First-principles data

We ran HSE06 on Hf substituting for Zr in ZrY4Si3 (space group P-31m, No. 162) (1 out of 4) (remark: doubtful: it includes the strain energy of another functional's geometry) and found that its substitution energy E_sub is 0.21 eV.
We ran HSE06 on B substituting for Al (site 2 of 4) in ordered In0.375Ga0.125Al0.5As (space group Pm, No. 6) (B doping level: 12.5%) and found that its cell parameter a is 8.176 Å, its unit-cell parameter b is 4.086 Å, its lattice parameter c is 12.24 Å, its avg. dopant–NN distance (4 neighbors) is 2.173 Å and its volumetric strain based on volume per atom is -3.025 %.
We ran EAM (force field) on an Au4Ti(100) slab (space group I4/m, No. 87) (film thickness 12.9 Å) and found that its surface energy γ is 1.19 J m-2.
When GaCu2Ti3 (space group P4/mmm, No. 123) is calculated with HSE06, the density of states N(E) averaged over approximately E_F ± 0.2 eV is 0.724 states/eV per atom.
We ran r2SCAN on a TaTiC2(10-10) slab (space group P-3m1, No. 164) (film thickness 6.3 Å) and found that its mean nearest-neighbor separation is 2.034 Å, its height difference between the highest and lowest nuclei in the film is 5.144 Å and its minimum interatomic distance is 1.983 Å.
When an Au3Ti2(100) slab (space group P4/nmm, No. 129) (film thickness 8.4 Å) is calculated with PBEsol, the density of states N(E) averaged over approximately E_F ± 0.2 eV is 0.980 states/eV per atom, the spin polarisation of the electronic states near the Fermi level is 19.83 % and the largest local spin magnetic moment μ_spin is 1.020 μB.
When HfTl2Cl4Br2 (space group C2/m, No. 12) is calculated with HSE06, the calculated E_g is 4.37 eV.
When a PtCaP(11-20) slab (space group P-6m2, No. 187) (film thickness 4.0 Å) is calculated with PBEsol, the surface energy γ is 1.24 J m-2.
We ran PBEsol on a BiZr2O2(101) slab (space group I4/mmm, No. 139) (film thickness 3.5 Å) and found that its E_vac − E_F is 3.19 eV.
When In substituting for Ta in Ta2O5 (space group Pmmn, No. 59) (In doping level: 12.5%) is calculated with MGGAC, the largest local spin magnetic moment μ_spin is 0.209 μB.
When Au substituting for Bi (5-fold site) in Bi2Ag2Ba (space group Cmme, No. 67) (1 out of 12) is calculated with PBEsol, the substitution energy E_sub is 0.50 eV.
We ran PBEsol on corundum-type Ti2O3 and found that its density of states N(E) averaged over approximately E_F ± 0.4 eV is 0.584 states/eV per atom.